Computed values

We ran DFT (PBEsol) on InNi₆V (P4/mmm) and found that its lowest zone-centre optic mode frequency (negative when imaginary) is 119.0 1/cm.
When HfPt2Au (I4/mmm) (-0.5% biaxial strain in the (001) plane) is calculated with PET-MAD-S 1.6 (machine-learned potential), the volume per atom is 16.6 Å3/atom.
We ran DFT (PBEsol) on MgAgAs-type LuNiSb (under an applied pressure of 4 GPa) and found that its K0 is 125 GPa.
We ran MVS on AcRbTe₂ (P6₃/mmc) and found that its calculated lowest direct band-gap energy E_dir is 2.986 eV.
We ran r2SCAN meta-GGA on ordered Ba₀.₂₅Sr₀.₇₅ClI (I4mm) and found that its formation enthalpy is -2.43 eV/atom.
When ordered Sc₂P₀.₅As₀.₅Bi (P2/m) (under an applied pressure of 1 GPa) is calculated with r2SCAN meta-GGA, the density of states within about 0.2 eV of the Fermi energy is 0.220 states/eV per atom.
As measured, PbS (Fm-3m) has a band gap of 0.41 eV (bulk). When PbS (P4/nmm) is calculated with DFT-LDA, the calculated bandgap is 0.26 eV.
When HgPb₃S₂Te₂ (P3m1) (lattice parameters set to Cd₃HgS₂Te₂ values) is calculated with DFT (PBEsol) (remark: without LO-TO splitting), the ω_max(Γ) is 261 1/cm.